Calculated properties

Hf₂TiN₃ [P-3m1]
functional: PBEsol
bulk resistivity at room temperature: 17.5 uOhm cm